We ran harmonic transition-state theory on r²SCAN+rVV10//rev-vdW-DF2 on RuH(PF₃)₃* dissociation to Ru(PF₃)₃* + H* at the (0001) surface of ruthenium (remark: the same calculation in rev-vdW-DF2 missed its lab check on barriers) and found that its log10 of the forward rate constant in s⁻¹ (200 °C) is 11.4, its log10 of the forward rate constant in s⁻¹ (300 °C) is 11.6, its log10 of the forward rate constant in s⁻¹ (400 °C) is 11.8 and its log10 of the backward rate constant in s⁻¹ (300 °C, per site at unit coverages) is 10.1.

We ran HISS on H in an interstitial position paired with a Sc-for-Hf substitution (Hᵢ–Sc_{Hf}) in m-HfO₂ (total magnetization (μB): 1 for q = -1, 0 for q = -2) (remark: one charge is never the lowest (negative U); the pair isn't bound at some charges; this method missed its lab check) and found that its transition level above valence band (-1/-2) is 3.61 eV and its transition level below conduction band (-1/-2) is 2.97 eV.

We ran scalar-relativistic PBE0 on an isolated neutral Nb–Ta atom pair (CM-frame energies, classical scattering off the repulsive wall of the lowest electronic state found) (remark: not checked against measurements) and found that its momentum-transfer cross section (at 100 eV) is 4.66 Å², its momentum-transfer cross section (at 300 eV) is 3.16 Å², its momentum-transfer cross section (at 1000 eV) is 1.87 Å² and its momentum-transfer cross section (at 3000 eV) is 1.05 Å².

When an isolated neutral Cs–Bi atom pair (stationary Bi atom bombarded by Cs at the stated lab energy, classical treatment, repulsive wall only, lowest state found) is calculated with scalar-relativistic r²SCAN (remark: not checked against measurements), the nuclear stopping cross section (at 164 eV) is 522 eV Å², the nuclear stopping cross section (at 491 eV) is 988 eV Å², the nuclear stopping cross section (at 1636 eV) is 1880 eV Å² and the nuclear stopping cross section (at 4908 eV) is 3120 eV Å².